Task: estimate the GGA-PBEsol result for Ir2LaSi2 (I4/mmm, #139).
Answer: magnetic moment per atom 0.00 Bohr magnetons per atom

Q: What does r2SCAN, from the Fermi surface give for Ta3Ni4Si2 (Cmcm)?
A: The mean plasma frequency is 1.81 eV.

Q: What does phonons at Γ and the response to a field (r2SCAN+rVV10) give for Ga2LiSbSe2 (P63mc, #186) (temperature: 300, carriers: electrons, doping: 19)?
A: The ε_static as supplied to AMSET is 10.0 and the effective PO phonon energy ħω_PO is 30 meV.

Q: What does r²SCAN give for ZnK3H5 (I4/mcm, #140)?
A: The G is 13 GPa and the elastic modulus (E) is 31 GPa.

Q: What does HSE give for BeCN2 (P-1, #2)?
A: The calculated min. direct gap is 3.85 eV.

Q: What does HSE give for IrCu8Ba7Si16O48 (P1, #1) (remark: the magnetic order is undecided)?
A: The magnetic moment per atom is 0.01 Bohr magnetons per atom.

Task: estimate the HSE result for Sb4Si3O12 (I-43d, #220).
Answer: calculated min. direct gap 5.44 eV and calculated Eg (with SOC) 5.35 eV

Task: estimate the r2SCAN+U result for Sr2Fe2GeO7 (P21).
Answer: maximum local magnetic moment 3.73 Bohr magnetons, magnetic polarization J 0.00 T and energy of the lowest non-ferromagnetic order relative to the ferromagnetic state -131 meV per magnetic atom